Simulation summary

AgBO2 [C2/c], (001) surface, 9.5 Å film
functional: hybrid DFT (HSE06)
ionization energy: 7.35 eV